LDA run on ordered In0.75Ga0.25P0.5Sb0.5 in C2, no. 5 finished: formation energy referenced to the I-42d phases of In2PSb and Ga2PSb = 7.164 meV/atom